crystal	symmetry	case	experiment	theory	remark	energy of formation [eV/atom]
tau-Co$_{23}$B$_6$	-	-	-	PBE	doubtful: it includes the strain energy of another functional's geometry	-0.14
GaIn$_3$PAs$_3$	Pm, no. 6	-	-	RPBE+D3	doubtful: it includes the strain energy of another functional's geometry	-0.28
Re$_4$S$_3$Se$_2$Te$_3$	Cm, no. 8	-	-	r²SCAN+D3(BJ)-ATM	doubtful: it includes the strain energy of another functional's geometry	-0.20
HfSn$_2$Ge$_3$Si$_2$O$_{16}$	Pmm2, no. 25	-	-	PBE	doubtful: it includes the strain energy of another functional's geometry	-1.89
CsKTeCl6	F-43m	-	-	PBE	-	-1.31
AgSn2	I4/mmm	-	-	PBE	-	0.08
GaInSc$_4$Y$_2$N$_8$	Pm, no. 6	-	-	PBE	doubtful: it includes the strain energy of another functional's geometry	-1.53
ReW3S4Se4	R3m	-	-	PBE+D3(BJ)	-	-0.63
Pb$_3$SiGe$_2$C$_6$	P31m, no. 157	-	-	PET-MAD-S 1.6+D3(BJ) (machine-learned potential)	-	0.98
PdSe	P6$_3$/mmc, no. 194	-	-	PBE	-	-0.26
VHfB$_2$	Pmn2$_1$, no. 31	-	-	PET-OMat-S (machine-learned potential)	-	-0.70
ScInGa2N4	P2/m	-	-	SevenNet-0 (machine-learned potential)	-	-0.42
NaLiTaNbO6	R3	-	-	MACE-MPA-0 (machine-learned potential)	-	-2.71
SnS$_2$	Fd$\bar{3}$m, no. 227	-	SnS2 (P-3m1): formation enthalpy -153.6 kJ/mol (298 K)	LDA	-	-0.49
In$_2$CdSe$_4$	I$\bar{4}$2m, no. 121	-	-	optB86b-vdW	doubtful: it includes the strain energy of another functional's geometry	-0.53
CuPt-ordered GaP$_{0.5}$As$_{0.5}$	R3m, no. 160	-	-	r2SCAN	doubtful: it includes the strain energy of another functional's geometry	-0.48
Nb$_4$Ta$_2$CN$_2$	C2, no. 5	-	-	SevenNet-0 (machine-learned potential)	-	-0.78
Au3CuSn4	C2/m	-	-	LDA	doubtful: it includes the strain energy of another functional's geometry	-0.09
monoclinic GaTe	C2/m, no. 12	-	formation enthalpy -78 kJ/mol (298 K, calorimetry)	LDA	doubtful: it includes the strain energy of another functional's geometry	-0.29
K3NaAu8	P3m1	-	-	PBE+D3	doubtful: it includes the strain energy of another functional's geometry	-0.15
PtSnS$_2$Se$_2$	C2/m, no. 12	-	-	PET-MAD-S 1.6+D3(BJ) (machine-learned potential)	-	-0.48
SrAlInS4	Ama2	-	-	PBE+D3(BJ)	doubtful: it includes the strain energy of another functional's geometry	-1.36
NbLaGe$_3$	P6$_3$/mmc, no. 194	-	-	SevenNet-0 (machine-learned potential)	-	-0.67
Al$_2$CuPt	P4/mmm, no. 123	-	-	PBEsol	-	-0.62
3C-SiC	F$\bar{4}$3m, no. 216	-	formation enthalpy -65.3 kJ/mol (cubic, beta, 298.15 K)	PBEsol	-	-0.27
Ba2CaWO6	I4/m	-	-	PBE	-	-2.83
NbMoS4	Cm	-	-	LDA	doubtful: it includes the strain energy of another functional's geometry	-1.14
tetrarooseveltite (BiAsO$_4$)	-	-	BiAsO4 (phase not stated): formation enthalpy -795.21 kJ/mol (298.15 K)	SevenNet-0 (machine-learned potential)	-	-1.34
Nb$_4$Hf$_2$C$_5$	C2, no. 5	-	-	PET-OMat-S (machine-learned potential)	-	-0.74
Cu$_3$AgCo	Imm2, no. 44	-	-	SevenNet-l3i5 (machine-learned potential)	-	0.20
W$_3$MoP$_4$Br$_4$	-	two-dimensional structure	-	PBE	-	-0.07
ZrHfPbSrO$_6$	R3m, no. 160	-	-	PBEsol	-	-2.99